[rev-vdW-DF2] Ac₂SiCl₂ [P3̄m1]: B0 = 48 GPa
[MACE-MPA-0 (machine-learned potential)] AlZn₂Cu₅ [I4/mmm]: B0 = 118 GPa
[SevenNet-l3i5 (machine-learned potential)] NbLa₄Se₂S [Fmmm]: B0 = 49 GPa
[PET-OMat-S (machine-learned potential)] Zn₄Mg₂SeTe₅ [P3m1]: B0 = 39 GPa
[DFT (PBEsol)] MoWTi₂C₄ [C2/m]: B0 = 323 GPa
[HSEsol] LiGdMg₂ [I4/mmm]: B0 = 32 GPa
[DFT (PBEsol)] Sc3TlC [Pm-3m]: B0 = 107 GPa
[PET-OMat-S (machine-learned potential)] Zr2Rh4NiPd [Cmmm]: B0 = 196 GPa
[DFT (PBEsol)] AlCo₂Zr [Fm3̄m]: B0 = 177 GPa
[HSE06 hybrid DFT] Pb₄CGe₃ [P3m1]: B0 = 22 GPa
[SevenNet-0 (machine-learned potential)] MnCo2Ga3 [P4/mmm] (remark: doubtful: it relaxed to a cell whose proportions differ from the given one's by over 8%): B0 = 122 GPa
[r2SCAN meta-GGA] Mo₄Nb₅ [P3̄m1]: B0 = 217 GPa
[rev-vdW-DF2] InGeS3 [P-31m]: B0 = 33 GPa
[DFT (PBEsol)] NiCo₃Hf₂Si₄ [P4̄m2]: B0 = 197 GPa
[PET-MAD-S 1.6 (machine-learned potential)] ordered PbSe₀.₅S₁.₅ [Cmmm]: B0 = 50 GPa
[DFT (PBEsol)] CoIrMnGe [F4̄3m]: B0 = 235 GPa
[PET-OMat-S+D3(BJ) (machine-learned potential)] Y2ScAlN4 [C2/m]: B0 = 184 GPa
[r2SCAN meta-GGA] GaInAl₄N₂ [P6̄m2]: B0 = 94 GPa
[r2SCAN meta-GGA] Ti₂CuSb₃ [P4̄m2]: B0 = 100 GPa
[DFT (PBEsol)] Mn2CoAl3 [P4/mmm]: B0 = 151 GPa
[MACE-MPA-0 (machine-learned potential)] Sc₃Mg₅ [I4/mmm]: B0 = 48 GPa
[PET-OMAD-S+D3(BJ) (machine-learned potential)] AlGaCaSe₂TeS [P1]: B0 = 32 GPa
[r2SCAN meta-GGA] Zn₂Pt₂Sc [P4/mmm]: B0 = 128 GPa
[PET-OMat-S (machine-learned potential)] NiPtPd4Au2 [I4/mmm]: B0 = 166 GPa
[PET-OMat-S (machine-learned potential)] Sn₄CoNi [I422]: B0 = 90 GPa
[r2SCAN meta-GGA] W₅NbTa₂ [Cmmm]: B0 = 271 GPa
[DFT (PBEsol)] Pb₃MgS₄ [R3̄m]: B0 = 64 GPa
[rVV10] C₄₈H₂₀I₄ [P1̄]: B0 = 12 GPa
[MACE-MPA-0 (machine-learned potential)] AlPtLa [C2/m]: B0 = 70 GPa
[SevenNet-l3i5 (machine-learned potential)] Pt2Ni9Ge [I4/mmm], I4/mmm order with 67% unlike pairs: B0 = 206 GPa
[PET-MAD-S 1.6 (machine-learned potential)] Zr₅As₄ [P6₃/mcm]: B0 = 123 GPa
[MACE-MPA-0 (machine-learned potential)] CoAl₃ [Immm]: B0 = 110 GPa